DFT results

| Compound | Symmetry | Case | Method | Remark | Result |
|---|---|---|---|---|---|
| cubic perovskite CsCdF3 | Pm-3m | - | DFT (PBEsol) | doubtful | hole effective mass (harmonic mean over directions) 1.051 m_e |
| tetragonal SrCa4Mg | P4/mmm, No. 123 | - | DFT (PBEsol) | without LO-TO splitting | maximum zone-center phonon frequency (no LO-TO splitting) 195 cm⁻¹ |
| tetragonal Ta6HgAu | P4/mmm, No. 123 | - | GAM | - | calculated VBM–CBM gap 0.0 eV |
| cubic TiCo4Pt | F-43m, No. 216 | - | r2SCAN+rVV10 | doubtful | magnetic moment per atom 1.1 μB per atom |
| cubic Cr4PdAlS8 | F-43m, No. 216 | parallel spin configuration | HSE06 hybrid DFT | - | calculated VBM–CBM gap 0.0 eV |
| cubic SnC2N4 | Pn-3m, No. 224 | - | BLYP | without LO-TO splitting | maximum zone-center phonon frequency (no LO-TO splitting) 2351 cm⁻¹ |
| orthorhombic CaInSn4 | Immm, No. 71 | - | DFT (PBEsol) | - | formation enthalpy -0.3 eV atom⁻¹ |
| tetragonal Li2BeSnSe4 | I-4, No. 82 | at 0.5 gigapascals | GLLB-SC | doubtful | electron band mass 0.37 m_e |
| monoclinic NbWSe5 | P21/m, No. 11 | - | DFT-LDA | - | density of states N(E) averaged over approximately E_F ± 0.4 eV 0.232 states/eV per atom |
| triclinic In2AlGaS4 | P1, No. 1 | - | r2SCAN meta-GGA | - | volume 25 A^3/atom |
| trigonal ordered CdS0.25Te0.75 | P3m1, No. 156 | - | PET-OMat-S (machine-learned potential) | - | Hill-averaged shear modulus G_H 13.41 GPa; modulus of elasticity (Hill average) 35.93 GPa; stiffness matrix element C11 55.36 GPa; stiffness matrix element C12 30.15 GPa; stiffness matrix element C13 25.04 GPa; stiffness matrix element C33 64.32 GPa |
| tetragonal C2HgN2 | I-42d, No. 122 | shear strain of +3% between the [110] and [001] directions | HSE06+D3 | - | average nearest-neighbor distance 1.332 angstrom; shortest N–neighbor distance in the first coordination shell 1.155 angstrom; distance from N to its farthest first-shell neighbor 1.156 angstrom |
| GdO2 | C2/m | - | PBEsol+U | - | magnetic moment per atom 2.3 μB per atom |
| trigonal Re2Sn3Te10 | P-3m1, No. 164 | - | r2SCAN+rVV10 | - | density of states N(E) averaged over approximately E_F ± 0.4 eV 0.682 states/eV per atom |
| Rb2CaMgSb2 | P21/m | - | DFT (PBEsol) | - | energy per atom referenced to the P-4m2 atomic arrangement 8.875 meV/atom |
| trigonal Cu2Ga2Sn | P-3m1, No. 164 | - | DFT (PBEsol) | - | formation enthalpy 0.0 eV atom⁻¹ |
| tetragonal Sc4FeIr | P4/mmm, No. 123 | - | DFT (PBEsol) | - | formation enthalpy -0.4 eV atom⁻¹ |
| fcc Ar | Fm-3m, No. 225 | at 3 gigapascals | HSE06+D3 | - | volume 29 A^3/atom |
| tetragonal Li3NbO4 | I-42m, No. 121 | - | DFT (PBEsol) | - | density 3.261 g cm⁻³; average nearest-neighbor distance 1.899 angstrom; lattice constant a 4.507 angstrom; c 8.910 angstrom; avg. NN distance at the Nb site (4 neighbors) 1.853 angstrom |
| monoclinic HfWO5 | Cm, No. 8 | in the TiWO5 lattice | r2SCAN meta-GGA | - | average nearest-neighbor distance 1.854 angstrom; average distance from the Hf site to its first coordination shell 1.919 angstrom |
| triclinic C20H13Br2Sb | P-1, No. 2 | - | r2SCAN+D3(BJ) | doubtful | electron band mass 5.35 m_e |
| AuSnBi | I4mm | - | rev-vdW-DF2 | - | formation enthalpy 0.0 eV atom⁻¹ |
| trigonal Fe3Co3Pd4 | P3m1, No. 156 | - | MACE-MPA-0 (machine-learned potential) | - | Hill-averaged shear modulus G_H 47.36 GPa; modulus of elasticity (Hill average) 128.7 GPa; stiffness matrix element C11 230.3 GPa; stiffness matrix element C12 134.7 GPa; stiffness matrix element C13 96.57 GPa; stiffness matrix element C33 253.4 GPa |
| monoclinic C10Cl4N4S4 | P21/c, No. 14 | - | HSE06+D3(BJ) | - | calculated VBM–CBM gap 2.4 eV |